According to PET-OMat-S (machine-learned potential), RhCo5Ni [R3m] (remark: without LO-TO splitting) has a highest Γ-point phonon frequency of 271 cm-1.
According to rVV10, Sn₂PtS₆ [C2/m] (remark: without LO-TO splitting) has a highest Γ-point phonon frequency of 316 cm-1.
At the PBEsol level, SrCuMnTe₃ [P2₁/m] (remark: without LO-TO splitting) shows a highest Γ-point phonon frequency of 195 cm-1.
According to SevenNet-0 (machine-learned potential), Rh3BSn [P4/mbm] (remark: without LO-TO splitting) has a highest Γ-point phonon frequency of 473 cm-1.
At the LDA level, SrMgBiI [R3̄m] (remark: without LO-TO splitting) shows a highest Γ-point phonon frequency of 246 cm-1.
According to PBEsol, Zr₂ZnIn [P4/mmm] (remark: without LO-TO splitting) has a highest Γ-point phonon frequency of 204 cm-1.
According to PBEsol, InAl₃As₃Sb [R3m] (remark: without LO-TO splitting) has a highest Γ-point phonon frequency of 370 cm-1.
At the PBEsol level, Ti₄Mo₃ [C2/m] (remark: without LO-TO splitting) shows a highest Γ-point phonon frequency of 265 cm-1.
According to PBEsol, In2AlNAs2 [P3m1] (remark: without LO-TO splitting) has a highest Γ-point phonon frequency of 498 cm-1.
At the PBEsol level, PdNiSb [F-43m] (remark: without LO-TO splitting) shows a highest Γ-point phonon frequency of 246 cm-1.
According to SevenNet-0 (machine-learned potential), SrPtO₃ [R3̄] (remark: without LO-TO splitting) has a highest Γ-point phonon frequency of 581 cm-1.
At the SevenNet-0 (machine-learned potential) level, Mg₃RhPt₂ [P3̄m1] (remark: without LO-TO splitting) shows a highest Γ-point phonon frequency of 284 cm-1.
At the PET-OMAD-S (machine-learned potential) level, Mg₄Sc₅Rh [P4/mmm] (remark: without LO-TO splitting) shows a highest Γ-point phonon frequency of 273 cm-1.
According to PBEsol, La3Al3Si [Imm2] (remark: without LO-TO splitting) has a highest Γ-point phonon frequency of 389 cm-1.
According to r²SCAN, Ca₃Ni₇Si₂ [R3̄m] (remark: without LO-TO splitting) has a highest Γ-point phonon frequency of 425 cm-1.
At the MACE-MPA-0 (machine-learned potential) level, SrPt₂CuSi₂ [P3̄m1] (remark: without LO-TO splitting) shows a highest Γ-point phonon frequency of 284 cm-1.